DFT results

HCl on the Ni/Si-terminated NiSi(010) surface (b < a < c setting); detailed balance with unit sticking on rev-vdW-DF2 (remark: this method missed its lab check on binding energies); log10 of the desorption rate constant in s⁻¹ at 200 °C: 11.7; log10 of the desorption rate constant in s⁻¹ at 300 °C: 12.0; log10 of the desorption rate constant in s⁻¹ at 400 °C: 12.2
Al(CH3)Br2 adsorbed on Al-terminated γ-TiAl(110); detailed balance with unit sticking on rev-vdW-DF2 (remark: this method missed its lab check on binding energies; some starts fell apart, so it may be short-lived); log10 of the desorption rate constant in s⁻¹ at 200 °C: -1.1; log10 of the desorption rate constant in s⁻¹ at 300 °C: 2.0; log10 of the desorption rate constant in s⁻¹ at 400 °C: 4.2
CH3F adsorbate on Ru/Si-terminated RuSi(110) in the CsCl structure; detailed balance with unit sticking on optB88-vdW//rev-vdW-DF2 (remark: the same calculation in rev-vdW-DF2 missed its lab check on binding energies); log10 of the desorption rate constant in s⁻¹ at 200 °C: 12.0; log10 of the desorption rate constant in s⁻¹ at 300 °C: 12.3; log10 of the desorption rate constant in s⁻¹ at 400 °C: 12.4
BCl3 adsorbed on W(110); detailed balance with unit sticking on r2SCAN+rVV10//rev-vdW-DF2 (remark: the same calculation in rev-vdW-DF2 missed its lab check on binding energies); log10 of the desorption rate constant in s⁻¹ at 200 °C: -8.1; log10 of the desorption rate constant in s⁻¹ at 300 °C: -3.8; log10 of the desorption rate constant in s⁻¹ at 400 °C: -0.9
AlCl3/Al3Ti(110) (Al-terminated); detailed balance with unit sticking on r2SCAN+rVV10//rev-vdW-DF2 (remark: the same calculation in rev-vdW-DF2 missed its lab check on binding energies); log10 of the desorption rate constant in s⁻¹ at 200 °C: -5.7; log10 of the desorption rate constant in s⁻¹ at 300 °C: -1.9; log10 of the desorption rate constant in s⁻¹ at 400 °C: 0.8
molecularly adsorbed cyclohexa-1,3-diene on iridium (211), chd: 1,3-cyclohexadiene; detailed balance with unit sticking on RPBE//rev-vdW-DF2 (remark: the same calculation in rev-vdW-DF2 missed its lab check on binding energies); log10 of the desorption rate constant in s⁻¹ at 200 °C: -2.9; log10 of the desorption rate constant in s⁻¹ at 300 °C: 0.7; log10 of the desorption rate constant in s⁻¹ at 400 °C: 3.3
atomic F adsorbed on Al/Ir-terminated IrAl(110); detailed balance with unit sticking on rev-vdW-DF2 (remark: this method missed its lab check on binding energies); log10 of the desorption rate constant in s⁻¹ at 200 °C: -33.5; log10 of the desorption rate constant in s⁻¹ at 300 °C: -25.2; log10 of the desorption rate constant in s⁻¹ at 400 °C: -19.4
Al(CH3)3/RuAl(100) (Al-terminated); detailed balance with unit sticking on optB88-vdW//rev-vdW-DF2 (remark: the same calculation in rev-vdW-DF2 missed its lab check on binding energies); log10 of the desorption rate constant in s⁻¹ at 200 °C: 3.9; log10 of the desorption rate constant in s⁻¹ at 300 °C: 6.5; log10 of the desorption rate constant in s⁻¹ at 400 °C: 8.3